Calculated properties

compound  case  method  result
gaseous TeMe(SiH3)⁻  doublet, in loosely held pieces, anion of: methyl(silyl)tellurium  ωB97X-D3(BJ)  r(Te-C) 3.561 angstrom; r(Te-Si) 2.404 angstrom
gaseous Te(CF3)2  name: bis(trifluoromethyl)tellurium  ωB97X-D3(BJ)  distance between the central Te atom and a coordinating C atom 2.160 angstrom; θ_C-Te-C 93 °
gaseous TeMeI  -  PBE0-D3(BJ)  Te-C bond length (central atom to ligand) 2.134 angstrom; Te-I bond length (central atom to ligand) 2.687 angstrom; IAO partial charge of the central Te atom 0.26 e; Bader charge of the central Te atom 0.40 e